Simulation summary

When the reactant complex of the gas-phase protolysis Cu(P(CH3)3)(acac) + HCOOH → Cu(P(CH3)3)(HCOO) + Hacac (singlet; Hacac: acetylacetone (enol), acac: acetylacetonate) is calculated with ωB97X-D3(BJ), the hydrogen–oxygen distance for the bond that the reaction forms is 1.57 Å and the MBO(H–O) for the bond formed during the reaction is 0.14.